According to HSE06 with spin-orbit coupling, SnMg₂GeN₄ (Pmn2₁, orthorhombic) has a DOS effective mass of electrons in the n region of 0.24 m_0 and a calculated minimum direct gap minus fundamental gap of 0.00 eV.
According to HSE06 with spin-orbit coupling, AuSr₂Sb (Fm-3m, cubic) has a DOS effective mass of electrons in the n region of 0.75 m_0 and a calculated minimum direct gap minus fundamental gap of 0.00 eV.
According to HSE06 with spin-orbit coupling, olivine InLiGeO₄ has a DOS effective mass of electrons in the n region of 0.36 m_0 and a calculated minimum direct gap minus fundamental gap of 0.00 eV.